Crystal, Space group, System, Method, Remark, Result
SiSn, P3m1, ε_biax = +1.5% in the (0001) plane, r²SCAN, -, "near-Fermi-level density of states (DOS, window half-width ≈ 0.2 eV) 0.128 states/eV per atom"
NbInS2Se2, Pm, +1.5% uniaxial strain parallel to [001], PBE+D3(BJ), doubtful, "near-Fermi-level density of states (DOS, window half-width ≈ 0.2 eV) 0.226 states/eV per atom"
Ga4NAs3, Cmmm, -, revTPSS, -, "near-Fermi-level density of states (DOS, window half-width ≈ 0.2 eV) 0.443 states/eV per atom"
AlCu2Ru, R-3m, -, PW91, -, "near-Fermi-level density of states (DOS, window half-width ≈ 0.2 eV) 0.608 states/eV per atom"
BiWBr, P-6m2, -, rev-vdW-DF2, -, "near-Fermi-level density of states (DOS, window half-width ≈ 0.2 eV) 0.852 states/eV per atom"
Nb2CSi, R-3m, -, r²SCAN, -, "near-Fermi-level density of states (DOS, window half-width ≈ 0.2 eV) 0.601 states/eV per atom; average band velocity magnitude at EF 4.684 10⁵ m/s"
body-centered cubic Mg, -, -, LDA, -, "near-Fermi-level density of states (DOS, window half-width ≈ 0.2 eV) 0.406 states/eV per atom; average band velocity magnitude at EF 11.79 10⁵ m/s; C11 41.18 GPa; C12 41.26 GPa; C44 41.48 GPa"
Pb5C3Ge2, P3m1, -, optB88-vdW, -, "near-Fermi-level density of states (DOS, window half-width ≈ 0.2 eV) 0.277 states/eV per atom"
WTaSe2Te2, P-6m2, -, PBE, -, "near-Fermi-level density of states (DOS, window half-width ≈ 0.2 eV) 0.521 states/eV per atom"
NiAs-type PtSb, P63/mmc, -, SCAN, -, "near-Fermi-level density of states (DOS, window half-width ≈ 0.2 eV) 0.445 states/eV per atom; average band velocity magnitude at EF 7.575 10⁵ m/s"
HfZr2NbN4, R3m, -0.75% uniaxial strain along [0001], r²SCAN, -, "near-Fermi-level density of states (DOS, window half-width ≈ 0.2 eV) 0.344 states/eV per atom; strain energy per atom 0.674 meV per atom; stress along the uniaxial loading direction (positive for tension) -2.350 GPa"
L12 Ni3Ge, -, -, PBEsol, doubtful, "near-Fermi-level density of states (DOS, window half-width ≈ 0.2 eV) 0.477 states/eV per atom"